Simulation summary

Q: What does PBEsol ΔSCF on r²SCAN+rVV10 geometries give for a C atom (in C8H21HfO4; bonded to 2 H, O and C; C-O 1.45 Å, C-C 1.51 Å) of reacted Hf(OEt)4 (turned into C8H21HfO4 (with H from the slab, on O)) on α-cristobalite SiO₂(101) with 4.9 Q³ silanols/nm² (at a coverage of 0.61/nm²) (remark: not checked against measurements; other products may be lower)?
A: The core-level C 1s binding-energy shift (relative to C bonded to 2 H, O and C in gaseous Hf(OEt)4) is 0.21 eV.

Q: What does PBEsol ΔSCF on r²SCAN+rVV10 geometries give for a C atom (bonded to 3 H and O; C-O 1.44 Å) of intact adsorbed SiPh(OMe)3 on amorphous Al₂O₃ surface with OH at an areal density of 7.2 nm⁻² (at a coverage of 0.45/nm²) (remark: not checked against measurements; one small patch, and a learned potential made the glass; the surface is metastable, as it has a lower form)?
A: The core-level C 1s binding-energy shift (relative to C bonded to 3 H and O in gaseous SiPh(OMe)3, 1.42 Å from its heavy neighbour) is -0.25 eV.

Q: What does RPBE ΔSCF on r²SCAN+rVV10 geometries give for a C atom (bonded to H and 2 C, and to 3 Ru of the surface; one of 2 alike) of intact adsorbed NiCp2 on bare (0001)-oriented ruthenium surface (at a coverage of 0.99/nm²) (remark: not checked against measurements; partly dissociated, with a bond stretched by over 18%)?
A: The EB(C 1s) + Φ(adsorbate-free surface) − EB(C 1s of C bonded to 4 H in gas-phase CH₄) is -1.34 eV.

Q: What does PBEsol ΔSCF on r²SCAN+rVV10 geometries give for a C atom (bonded to H and C, and to 3 Mo of the surface; one of 2 alike) of intact adsorbed C2H2 on bare (110)-oriented molybdenum surface (at a coverage of 0.89/nm²) (remark: not checked against measurements)?
A: The C 1s CLS (ref. C bonded to H and C in gaseous C₂H₂, work function of the adsorbate-free surface added) is -2.96 eV.

Q: What does HSE06 ΔSCF on r²SCAN+rVV10 geometries give for a C atom (in C4H9Si; bonded to 2 H and Si, and to Si of the surface; one of 3 alike) of reacted SiMe4 (split into C4H9Si (on Si) and 3 × H (on N)) on bare β-Si3N4(0001) (coverage 0.67 per nm²) (remark: not checked against measurements; the surface is metastable, as it has a lower form; other products may be lower)?
A: The core-level C 1s binding-energy shift (relative to C bonded to 3 H and Si in gaseous SiMe4) is -0.30 eV.

Task: estimate the r²SCAN ΔSCF on r²SCAN+rVV10 geometries result for a C atom (bonded to 2 H, O and C; one of 4 alike) of intact adsorbed Si(OEt)4 on bare (111)-oriented aluminum surface (at a coverage of 0.91/nm²) (remark: not checked against measurements; the hole is probably overscreened in this small cell).
Answer: core-level C 1s binding-energy shift (relative to C bonded to 2 H, O and C in gaseous Si(OEt)4, after adding the adsorbate-free surface's work function) -0.33 eV and final-state (screening) part of the C 1s shift (relative to C bonded to 2 H, O and C in gaseous Si(OEt)4, after adding the adsorbate-free surface's work function) -1.71 eV

Task: estimate the HSE06 ΔSCF on r²SCAN+rVV10 geometries result for a C atom (bonded to 3 H and C; 2.4 Å above the adsorbate-free surface's top heavy atom; one of 2 alike) of intact adsorbed AlEt3 on bare (101̄0) face of AlN (at a coverage of 1.08/nm²) (remark: not checked against measurements; partly dissociated, with a bond stretched by over 18%; at best metastable, as a reacted form is lower).
Answer: C 1s core-level shift with respect to C bound to 3 H and one C in gas-phase triethylaluminum -0.49 eV

Task: estimate the r²SCAN ΔSCF on r²SCAN+rVV10 geometries result for a C atom (bonded to 3 H and Si; C-Si 1.91 Å) of intact adsorbed SiMe3(NHSiMe3) on Ir(111), with a quarter layer of O in fcc hollows (2×2) (coverage 0.98 per nm²) (remark: not checked against measurements).
Answer: core-level C 1s binding-energy shift (relative to C bonded to 3 H and Si in gaseous SiMe3(NHSiMe3), 1.87 Å from its heavy neighbour, after adding the adsorbate-free surface's work function) -0.82 eV, initial-state part of the C 1s shift (relative to C bonded to 3 H and Si in gaseous SiMe3(NHSiMe3), 1.87 Å from its heavy neighbour, after adding the adsorbate-free surface's work function) 1.85 eV and final-state (screening) part of the C 1s shift (relative to C bonded to 3 H and Si in gaseous SiMe3(NHSiMe3), 1.87 Å from its heavy neighbour, after adding the adsorbate-free surface's work function) -2.67 eV

Q: What does r²SCAN ΔSCF on HSE06 geometries give for a C atom (bonded to 3 Si at 1.78 to 1.79 Å; 1.9 Å from the defect's centre; 6.4 Å into the 4H-SiC from the interface at the Si face (0001) of 4H-SiC) at a Si vacancy (charge -2; 5.8 Å into the 4H-SiC from the interface at the Si face (0001) of 4H-SiC) in a stack of SiO2 on the polar faces of 4H-SiC (remark: atoms' shifts narrowly missed their lab check; one small model of the interface)?
A: The shift in the carbon 1s core-electron binding energy from its mean inside the pristine 4H-SiC is -2.65 eV.

Task: estimate the HSE06 ΔSCF on r²SCAN+rVV10 geometries result for a C atom (bonded to O and 2 C, and to Si of the surface) of intact adsorbed acetylacetone (enol) on (2×2) adatom and rest-atom reconstruction of bare Si(111) (at a coverage of 0.65/nm²) (remark: not checked against measurements; the real surface's full reconstruction is left out; at best metastable, as a reacted form is lower).
Answer: EB(C 1s) − EB(C 1s of Hacac gas, site bonded to O and 2 C with heavy atoms at 1.25, 1.43 and 1.50 Å) -2.44 eV

Task: estimate the PBEsol ΔSCF on r²SCAN geometries result for a C atom (bonded to 6 Ti at 2.08 to 2.13 Å; 3.0 Å from the defect's centre; 2.0 Å into the electrode from the electrode's outer plane) at interstitial O (4.0 Å into the electrode from the electrode's outer plane) in a stack of amorphous HfO2 between Ti3AlC(001) electrodes (remark: atoms' shifts narrowly missed their lab check; one small model of the interface; the stack's own moments are left out).
Answer: ΔEB(C 1s) relative to the same atom in the defect-free system 0.02 eV, C 1s initial-state shift referenced to the same atom without the defect 0.04 eV and final-state contribution to the C 1s core-level shift relative to the same atom without the defect -0.02 eV

Task: estimate the r²SCAN ΔSCF on r²SCAN+rVV10 geometries result for a C atom (in C6H18N3Ti; bonded to 3 H and N; one of 6 alike) of the adsorbed product of the step O-H* + Ti(NMe2)4 → O-Ti(NMe2)3* + HNMe2 on amorphous InGaZnO4 with 6.9 OH per nm² (coverage 0.86 per nm²) (remark: not checked against measurements; one small patch, and a learned potential made the glass; the surface is metastable, as it has a lower form; the product may have lower forms).
Answer: C 1s core-level shift referenced to C with 3 H neighbours and one N neighbour in Ti(NMe2)4 vapour, averaged over 8 such atoms -0.61 eV, initial-state part of the C 1s shift (relative to C bonded to 3 H and N in gaseous Ti(NMe2)4, a mean over 8 such atoms) 0.27 eV and final-state (screening) part of the C 1s shift (relative to C bonded to 3 H and N in gaseous Ti(NMe2)4, a mean over 8 such atoms) -0.88 eV

Q: What does HSE06 ΔSCF on r²SCAN geometries give for a Ti atom occupying a Si lattice site neighboring a Cl atom occupying a C lattice site in 4H-SiC (P6₃mc) (4H polytype, charge +3, on the C site with 4 Si at 1.89 Å and the Si site with 4 C at 1.88 to 1.89 Å, atom: C with 3 Si at 1.85 to 1.89 Å and 1 Ti at 1.96 Å, 2.0 Å from the defect) (remark: such values missed their lab check)?
A: The C 1s core-level shift relative to the same site in the perfect crystal is 0.64 eV and the C 1s binding energy minus its site-averaged value in the defect-free lattice is 0.61 eV.

Q: What does HSE06 ΔSCF on r²SCAN+rVV10 geometries give for a C atom (bonded to 3 C and Ru; one of 3 alike) of intact adsorbed (2,4-dimethylpentadienyl)(ethylcyclopentadienyl)ruthenium on surface-hydroxylated m-HfO₂(1̄11) (2.3 OH_t and 2.3 OH_br per nm²) (at a coverage of 0.76/nm²) (remark: not checked against measurements)?
A: The core-level C 1s binding-energy shift (relative to C bonded to 3 C and Ru in gaseous Ru(EtCp)(dmpd), a mean over 3 such atoms) is 0.02 eV.

Q: What does PBEsol ΔSCF on r²SCAN+rVV10 geometries give for a C atom (in CH3; bonded to 3 H, and to Si of the surface) of reacted InMe3 (split into CH3In (on Ge and Si), CH3 (on Ge) and CH3 (on Si)) on bare Si₀.₅Ge₀.₅(100) slab with surface dimers buckled in a p(2 × 2) pattern (at a coverage of 0.82/nm²) (remark: not checked against measurements; one random arrangement of the alloy; other products may be lower)?
A: The C 1s binding energy shift with respect to C bound to 3 H and one In in gaseous trimethylindium is -0.60 eV.

Q: What does HSE06 ΔSCF on r²SCAN+rVV10 geometries give for a C atom (bonded to H and 2 C; one of 2 alike) of intact adsorbed thiophene on clean Ge(100)-p(2×2) surface with asymmetric dimers (at a coverage of 0.78/nm²) (remark: not checked against measurements; less sure, as electrons probably drifted into a level that the hole pulls down)?
A: The core-level C 1s binding-energy shift (relative to C bonded to H and 2 C in gaseous thiophene) is -1.51 eV.